Computed values

CsNa2As [R3m] by rSCAN (remark: doubtful: it includes the strain energy of another functional's geometry) → E$_f$ -0.45 eV per atom
C$_4$H$_4$As$_8$ [P2$_1$/c, #14] by rVV10 → E$_f$ 0.21 eV per atom